First-principles data

trigonal Y$_{2}$CI (P$\bar{3}$m1) | r2SCAN+rVV10 | volume per atom 25.4 Å^3/atom
vacancy-ordered double perovskite Rb$_{2}$HfBr$_{6}$ | r2SCAN+rVV10 | volume per atom 32.8 Å^3/atom
tetragonal Rb$_{2}$BaCl$_{4}$ (I$\bar{4}$2d) | r2SCAN0 | volume per atom 31.2 Å^3/atom
monoclinic Pa$_{2}$VS$_{5}$ (C2/c) | r²SCAN | volume per atom 20.7 Å^3/atom